DFT results

- Ge8SiC (Imm2), -3.6% biaxial strain in the (001) plane: WC density of states N(E) averaged over approximately E_F ± 0.2 eV 0.112 states/eV per atom
- Pt2Mo-type MoNi2, -1.5% biaxial strain in the (001) plane: PBEsol density of states N(E) averaged over approximately E_F ± 0.2 eV 0.694 states/eV per atom, average band velocity magnitude at E_F 3.814 10⁵ m/s, ΔE vs. the undeformed cell 7.999 meV atom⁻¹, average in-plane stress (tensile positive) -7.276 GPa
- Ag2Cu2MgSr (P-3m1), on the lattice of SrMgCu2Zn2: HSE06 density of states N(E) averaged over approximately E_F ± 0.2 eV 0.307 states/eV per atom
- LaIrPt (P-6m2), on the lattice of LaIrNi: rSCAN density of states N(E) averaged over approximately E_F ± 0.2 eV 0.430 states/eV per atom, average band velocity magnitude at E_F 2.701 10⁵ m/s
- VRu2Zn (P4/mmm): PBEsol density of states N(E) averaged over approximately E_F ± 0.2 eV 0.686 states/eV per atom, average band velocity magnitude at E_F 3.504 10⁵ m/s, shear modulus (VRH average) 92.36 GPa, VRH Young's modulus 245.9 GPa, single-crystal elastic constant C11 370.9 GPa, single-crystal elastic constant C12 188.1 GPa
- La2AlSi2 (Immm), on the lattice of La2InSi2: HSE06 density of states N(E) averaged over approximately E_F ± 0.2 eV 0.540 states/eV per atom
- Al3MnRh2 (P4/mmm), on the lattice of MnCo2Al3: HSE06 density of states N(E) averaged over approximately E_F ± 0.2 eV 0.201 states/eV per atom, spin polarization around the Fermi energy -24.81 %, highest spin moment of any atom 3.523 μ_B
- GeHf2 (I4/mcm), -2% biaxial strain in the (001) plane: HISS density of states N(E) averaged over approximately E_F ± 0.2 eV 0.329 states/eV per atom, average in-plane stress (tensile positive) -5.875 GPa
- InOScYb2 (P4/mmm): WC (remark: doubtful: the average over energy may be far from the value at the Fermi level itself, and can even change the other way) density of states N(E) averaged over approximately E_F ± 0.2 eV 2.982 states/eV per atom
- BaCSnSr2 (P4/mmm): LDA density of states N(E) averaged over approximately E_F ± 0.2 eV 1.106 states/eV per atom
- SnTi2 (I4/mmm), on the lattice of Hf2Sn: PBEsol+SOC density of states N(E) averaged over approximately E_F ± 0.2 eV 1.316 states/eV per atom
- AgIn5 (P4/mmm): r2SCAN+SOC density of states N(E) averaged over approximately E_F ± 0.2 eV 0.407 states/eV per atom